First-principles data

Formula; Symmetry; Method; Lattice constant a [Å]; Lattice constant b [Å]; Lattice constant c [Å]
Zn3Al2Sn3N8; Pm; r2SCAN; 5.767; 3.336; 10.76